With r²SCAN, we obtain for F occupying the oxygen site in amorphous 4:2:3 In-Ga-Zn oxide (site average) (remark: a learned potential made the glass; not checked against measurements; the sites that gave a value needn't be typical) a reaction energy ΔE for V_O (charge +2) + ½F2 → filled site (charge +1) with EF at the conduction band minimum (negative if favourable) of -4.34 eV.